Computed values

formula & space group & system & functional & maximum S²σ/τ at 300 K for abs(S) ≥ 100 μV/K [×10¹⁰ W/(m K² s)] \\
\hline
cubic BaLaMgSbO$_6$ & F-43m, no. 216 & CB electrons & HSE06+SOC & 7.2 \\